| Formula | Space group | System | Method | Remark | Formation energy [eV per atom] |
|---|---|---|---|---|---|
| BiGe2InTe5 | P3m1 | - | LAK | doubtful: it includes the strain energy of another functional's geometry | -0.07 |
| hexagonal N$_{2}$SiZn | P-6m2, No. 187 | - | PBE+D3(BJ) | - | 0.37 |
| monoclinic Ge$_{3}$N$_{8}$Si$_{3}$ | C2, No. 5 | - | PBE+D3(BJ) | doubtful: it includes the strain energy of another functional's geometry | -0.61 |
| tetragonal Co$_{3}$Ni$_{2}$Pt$_{2}$ | I4/mmm, No. 139 | - | PET-OMat-S (machine-learned potential) | - | -0.03 |
| tetragonal AlBiLaO$_{6}$Sc | P4$_{2}$/m, No. 84 | - | DFT (PBEsol) | - | -2.90 |
| rhombohedral AgCuNiSn | R3m, No. 160 | - | PET-OMat-S (machine-learned potential) | - | 0.04 |
| tetragonal CdCu$_{2}$Ge$_{3}$O$_{6}$ | P4mm, No. 99 | - | DFT (r2SCAN) | doubtful: it includes the strain energy of another functional's geometry | -0.83 |
| antiperovskite AlMn$_{3}$N | - | - | DFT (PBE) | - | -0.39 |
| cubic BiPt | Pm-3m, No. 221 | - | DFT (PBEsol) | - | -0.03 |
| Li2MnO3 | C2/m | - | DFT (PBEsol) | not the ground state | -1.64 |
| rhombohedral STe$_{4}$Zn$_{5}$ | R3m, No. 160 | - | DFT (PBE) | - | -0.49 |
| TaNbHfN3 | Amm2 | - | DFT (PBEsol) | - | -1.43 |
| monoclinic Ge$_{2}$Pd$_{4}$Pt$_{2}$Si | Pm, No. 6 | - | DFT (PBEsol) | doubtful: it includes the strain energy of another functional's geometry | -0.58 |
| orthorhombic BCCuFe | Amm2, No. 38 | - | DFT (r2SCAN) | not the ground state; doubtful: it includes the strain energy of another functional's geometry | 0.44 |
| hexagonal MoReSe$_{4}$ | P-6m2, No. 187 | - | PBE+D3(BJ) | - | -0.39 |
| In3Ag5Se4 | Cm | - | DFT (PBEsol) | - | -0.06 |
| Ru3Si2 | P-6m2 | - | PET-OMat-S (machine-learned potential) | - | -0.12 |
| orthorhombic Se$_{4}$SnTi | Cmmm, No. 65 | - | DFT (PBEsol) | - | -0.55 |
| orthorhombic HfO$_{6}$Pb$_{2}$Ti | Amm2, No. 38 | - | DFT (PBEsol) | - | -2.46 |
| orthorhombic AlCoPtTi | Pmmm, No. 47 | - | revPBE | - | -0.67 |
| tetragonal MoNb$_{2}$O$_{6}$ | P4$_{2}$/mnm, No. 136 | - | DFT (r2SCAN) | - | -2.57 |
| hexagonal BiNbTe4 | P-6m2, #187 | - | DFT (PBE) | doubtful: it includes the strain energy of another functional's geometry | -0.12 |
| In4GaP2As3 | R3m | - | vdW-DF-C09 | - | -0.20 |
| trigonal AlB$_{5}$N$_{6}$ | P3m1, No. 156 | - | PET-OMAD-S (machine-learned potential) | - | -1.16 |
| orthorhombic BaCaTi2O6 | Pmm2, orthorhombic | - | MACE-MPA-0 (machine-learned potential) | - | -3.22 |
| orthorhombic NbSi$_{4}$TiZr$_{2}$ | Pmm2, No. 25 | - | MACE-MPA-0 (machine-learned potential) | - | -0.52 |
| Mg4GeHfO8 | P3m1 | - | SevenNet-0 (machine-learned potential) | - | -2.57 |
| cubic LiPd$_{2}$Ti | Fm-3m, No. 225 | - | DFT (PBEsol) | - | -0.51 |
| LaCdGa | P-6m2 | - | DFT (PBEsol) | - | -0.49 |
| AuGaBr4 | C2/m | - | PET-OMat-S+D3(BJ) (machine-learned potential) | - | -0.69 |
| cubic CuGa$_{4}$ | Im-3m, No. 229 | - | PET-OMat-S (machine-learned potential) | - | 0.07 |
| monoclinic HfN$_{3}$Ti$_{2}$ | C2/m, No. 12 | C2/m ordering | PET-OMat-S (machine-learned potential) | - | -1.78 |